First-principles data

formula; symmetry; system; theory; remark; electron band mass [m0]
Zn₂Cd₄Se₃Te₃; #8; -; HSE06; -; 0.11
K4WO5; I4; -1% biaxial strain in the (110) plane; PBEsol+D3(BJ)-ATM; doubtful; 0.83